[r2SCAN meta-GGA] Pa3O (Immm), (130) surface: work function φ = 3.09 eV